r2SCAN+rVV10 predicts that SrSn3S4 [R-3m] has a magnetization M of 0.00 μ_B/atom. r2SCANh predicts that Ca3Pb2O7 [Cmc21] has a magnetization M of 0.00 μ_B/atom. HSE predicts that SnCdCu2Te2S2 [C2, #5] has a magnetization M of 0.00 μ_B/atom. r²SCAN predicts that In2Te [P-3m1, #164] has a magnetization M of 0.00 μ_B/atom. PBE0 gives TaMg2N3 [Cmc2_1, #36] a magnetization M of 0.00 μ_B/atom. r²SCAN predicts that ε-W2C has a magnetization M of 0.00 μ_B/atom. r²SCAN predicts that Al3GaMn [Imma, #74] has a magnetization M of 0.00 μ_B/atom. HSE06+D3 predicts that Ga4CdP4S [R3m, #160] has a magnetization M of 0.00 μ_B/atom. r2SCAN+rVV10 predicts that KTeF5 [Pbcm, #57] has a magnetization M of 0.00 μ_B/atom. r2SCAN+U+rVV10 gives ilmenite-type SnTiO3 [R-3, #148] a magnetization M of 0.00 μ_B/atom. r²SCAN predicts that Ba2La2ZnW2O12 [R-3] has a magnetization M of 0.00 μ_B/atom. r2SCAN+rVV10 predicts that Hf3CBi [Pm-3m] has a magnetization M of 0.00 μ_B/atom. r²SCAN predicts that PdMnSb6 [C2/m, #12] has a magnetization M of 0.00 μ_B/atom. r²SCAN predicts that Tb3RhGe3 [C2/m] (remark: 4f moments left out) has a magnetization M of 0.00 μ_B/atom. r²SCAN gives ScYO3 [P6_3cm, #185] a magnetization M of 0.00 μ_B/atom. r²SCAN predicts that Co3FeGe [Cmcm, #63] has a magnetization M of 1.51 μ_B/atom. r²SCAN gives TbLiRb2Cl6 [I4/m, #87] (remark: 4f moments left out) a magnetization M of 0.00 μ_B/atom. r²SCAN gives CsTlCaO3 [C2/c] a magnetization M of 0.00 μ_B/atom. r²SCAN gives Ba2Pd3 [Cmce] a magnetization M of 0.00 μ_B/atom. r²SCAN gives W3Mo [Fm-3m] a magnetization M of 0.00 μ_B/atom. rev-vdW-DF2 predicts that CuSe [Cmcm] has a magnetization M of 0.00 μ_B/atom. r2SCAN+rVV10 gives HgY4Te3 [R-3m, #166] a magnetization M of 0.00 μ_B/atom. HSEsol predicts that Mg2HgTe3 [Cc] has a magnetization M of 0.00 μ_B/atom. HSEsol predicts that AlInTe3 [Cc, #9] has a magnetization M of 0.00 μ_B/atom.